Computed values

CeAg2In [Fm-3m] by DFT (PBEsol) => lattice constant a 6.994 Å, density 9.137 g/cm³, mean distance to the nearest neighbour 3.029 Å; vs lab value: a = 7.108 Å (L21 type (Heusler))
La2Al2Pb3Ge [P3m1], -1.6% uniaxial strain along [11-20] by DFT (PBEsol) => lattice constant a 4.862 Å, lattice constant c 10.86 Å, density 7.765 g/cm³, mean distance to the nearest neighbour 2.927 Å, shortest distance from Pb to its first shell of neighbours 2.795 Å, longest distance from Pb to its first shell of neighbours 2.869 Å
InGa3Al2As2Sb4 [P1], P1 ordering, 50% unlike pairs by HSE06 hybrid DFT => lattice constant a 7.423 Å, lattice constant b 7.411 Å, lattice constant c 7.425 Å, density 5.050 g/cm³, mean distance to the nearest neighbour 2.545 Å
CuRh5Al9 [R3], at p = 9 GPa by r2SCAN meta-GGA => lattice constant a 7.057 Å, lattice constant c 15.06 Å, density 6.298 g/cm³, mean distance to the nearest neighbour 2.450 Å, shortest distance from Cu to its first shell of neighbours 2.476 Å, longest distance from Cu to its first shell of neighbours 2.762 Å
Nb2Cr3Fe [R-3m] by DFT (PBEsol) => lattice constant a 4.757 Å, lattice constant c 12.12 Å, density 8.343 g/cm³, mean distance to the nearest neighbour 2.527 Å
Ti2CrCoPt2Al2 [Pmmm], +0.75% [100] uniaxial strain by DFT (PBEsol) => lattice constant a 4.187 Å, lattice constant b 4.274 Å, lattice constant c 6.079 Å, density 9.933 g/cm³, mean distance to the nearest neighbour 2.579 Å, shortest distance from Al to its first shell of neighbours 2.572 Å
L12 TiRh3 by r2SCAN meta-GGA => lattice constant a 3.825 Å, density 10.58 g/cm³, mean distance to the nearest neighbour 2.705 Å, shortest distance from Rh to its first shell of neighbours 2.705 Å, longest distance from Rh to its first shell of neighbours 2.705 Å; vs lab value: a = 3.845 Å (AuCu3 type), density 10.51 g/cm³
MnFe14Co [Cmmm], -1% uniaxial strain along [100] by DFT (PBEsol) => lattice constant a 5.519 Å, lattice constant b 7.914 Å, lattice constant c 7.908 Å, density 8.612 g/cm³, mean distance to the nearest neighbour 2.407 Å, shortest distance from Mn to its first shell of neighbours 2.401 Å